Simulation summary

FeTiO₃ (Cmcm, no. 63)
functional: r²SCAN+U
magnetization M: 0.00 μB/atom

CoNi₂Ge₃ (P6₃/mmc, no. 194)
functional: r2SCAN
magnetization M: 0.00 μB/atom

inverse perovskite Nd₃InN
functional: PBE
remark: 4f moments left out
magnetization M: 0.00 μB/atom

KB₅C (P4mm, no. 99)
functional: r2SCAN
magnetization M: 0.00 μB/atom